Mg2ZnO3 in P-3m1, No. 164, neutral vacant oxygen site (next to 6 Mg), +1.2% equibiaxial strain in (0001) ∥ cubic {111}, supercell size: 24 atoms by PBE+D3 (remark: doubtful) -> calculated largest energy gap near the Fermi level 1.260 eV
Ta2NbN3 in P-6, No. 174 by LDA -> density of electronic states g(E) within roughly 0.4 eV on either side of the Fermi level 0.125 states/eV per atom
HfTiN2 in P4/mmm, (110) surface, 4.4 Å film by r²SCAN -> average nearest-neighbour interatomic distance 2.122 angstrom, film thickness measured between the outermost atomic centers 2.344 angstrom, minimum atomic pair distance r_min 2.113 angstrom
In2AlP2Sb in Imm2, No. 44, neutral vacant indium site (next to 4 P), 30 atoms per supercell by r²SCAN (remark: doubtful: the moment doesn't fit the electron count, so bands are partly filled on this k-mesh) -> total magnetic moment per cell 1.187 Bohr magnetons, maximum spin magnetic moment on a single atom 0.125 Bohr magnetons
SrCaC2O6 in Pmc21, neutral Ca vacancy, 40-atom cell, from the pure elements by r2SCAN+rVV10 (remark: doubtful: it includes the strain energy of another functional's geometry) -> defect formation enthalpy ΔHf 10.26 eV
CrFe2 in P-3m1, No. 164, (10-10)-oriented surface, slab thickness = 13.7 Å by PBEsol -> density of electronic states g(E) within roughly 0.2 eV on either side of the Fermi level 1.037 states/eV per atom, spin polarisation in the vicinity of the Fermi level 8.74 %, maximum spin magnetic moment on a single atom 2.233 Bohr magnetons
ZrPt3Si4 in Pm, Nb substituting for Zr, under -3% of biaxial strain in the (001) plane (on the ordered crystal's own axes), 1 in 4 by PBEsol -> ΔE_sub -0.15 eV
TaW2N3 in P-6m2, No. 187, neutral vacant nitrogen site (next to 3 Ta and 3 W), pure-element reservoirs, 24-atom supercell by LDA (remark: doubtful: it includes the strain energy of another functional's geometry) -> defect formation enthalpy ΔHf 3.04 eV
1T-SnSe2, 2D sheet, 3-layer-thick film by LDA -> EA 5.51 eV; vs experimental value: SnSe2 (P-3m1): electron affinity = 5.18 eV (n-type)
Ta2NbC3 in I4/mmm, No. 139, neutral vacant carbon site (next to 1 Nb and 5 Ta), 30 atoms per supercell by PBE -> density of electronic states g(E) within roughly 0.4 eV on either side of the Fermi level 0.373 states/eV per atom
ordered NaMgSb0.75P0.25 in Cm, No. 8 by BLYP (remark: doubtful: it includes the strain energy of another functional's geometry) -> ΔEf -0.53 eV/atom
GeBi2Te4 in R-3m, sheet, 1 layer by PBE -> calculated band-gap energy 1.00 eV; vs experimental value: bulk GeBi2Te4 (R-3m): band gap = 0.18 eV